{"compound": "Cr₃Ni", "space_group": "Pm3̄n", "system": "Pt substitutional on Ni, 1 in 8", "method": "r2SCAN+rVV10", "substitution energy [eV]": -0.39}
{"compound": "Cd₂Zn₂SeTe₃", "space_group": "P4̄m2", "system": "Sb substitutional on Te (next to 2 Cd and 2 Zn), 1 in 12", "method": "r²SCAN", "substitution energy [eV]": 1.61}
{"compound": "NbRh", "space_group": "Pmma", "system": "Au substitutional on Rh (site 1 of 2), 1 in 12", "method": "HSE06", "substitution energy [eV]": 0.95}
{"compound": "Ca₂Zn₃InGa₄", "space_group": "C222", "system": "Hf substitutional on Ca, 1 in 6", "method": "HSE06", "remark": "doubtful: it includes the strain energy of another functional's geometry", "substitution energy [eV]": 1.56}
{"compound": "NbRh2Pt", "space_group": "P4/mmm", "system": "Ti substituting for Nb, 1 in 8", "method": "r2SCAN+SOC", "remark": "doubtful: it includes the strain energy of another functional's geometry", "substitution energy [eV]": -0.81}
{"compound": "ScHf₅N₆", "space_group": "C2/m", "system": "S substitutional on N (site 1 of 2), 1 in 18", "method": "HSE06", "substitution energy [eV]": 2.80}
{"compound": "δ-Pd₂Al₃", "space_group": "P3̄m1", "system": "Zn substitutional on Pd, 1 in 18", "method": "AM05", "remark": "doubtful: it includes the strain energy of another functional's geometry", "substitution energy [eV]": 1.83}
{"compound": "stannite-type CZGSe", "system": "Nb substitutional on Cu, 1 in 8", "method": "PBEsol", "substitution energy [eV]": 1.30}
{"compound": "Al₆BP₇", "space_group": "R3m", "system": "As substitutional on P (site 4 of 7), 1 in 21", "method": "HSE06", "remark": "doubtful: it includes the strain energy of another functional's geometry", "substitution energy [eV]": 0.31}
{"compound": "delafossite PdCoO₂", "space_group": "R3̄m", "system": "Re substitutional on Co, 1 in 7", "method": "PBEsol", "substitution energy [eV]": 1.47}
{"compound": "rock-salt potassium hydride", "system": "Cs substitutional on K, 1 in 16", "method": "LDA", "remark": "doubtful: it includes the strain energy of another functional's geometry", "substitution energy [eV]": 0.28}
{"compound": "Sr2PtH4", "space_group": "I4/mmm", "system": "Co substituting for Pt, 1 in 5", "method": "PET-OMat-S (machine-learned potential)", "substitution energy [eV]": 2.52}
{"compound": "CrSnO₂", "space_group": "P6₃/mmc", "system": "Pb substitutional on Sn, 1 in 8", "method": "rev-vdW-DF2", "remark": "doubtful: it includes the strain energy of another functional's geometry", "substitution energy [eV]": 0.44}
{"compound": "Ti₄C₂GeSn", "space_group": "P6̄m2", "system": "Mg substitutional on Sn, 1 in 4", "method": "PBEsol", "remark": "doubtful", "substitution energy [eV]": 0.54}
{"compound": "CuCNS", "space_group": "P63mc", "system": "Sb substituting for Cu, 1 in 8", "method": "AM05", "remark": "doubtful: it includes the strain energy of another functional's geometry", "substitution energy [eV]": 2.72}
{"compound": "Ba₂AuZn₃", "space_group": "Fmmm", "system": "Ga substitutional on Au, 1 in 4", "method": "PBEsol", "remark": "doubtful", "substitution energy [eV]": 0.56}